First-principles data

Formula, System, Theory, Remark, "Electrostatic potential difference at 2 V/nm (above minus below, excluding the applied field's own drop) [mV]"
a parallel bilayer of MoS2 in AbA BcB stacking, "sites lettered from the bottom, anions in capitals, in an applied vertical field D/ε0, positive upward, atoms held fixed, steps are vacuum above minus below, without the applied field's own drop", r2SCAN+rVV10, not checked against measurements, 1991.2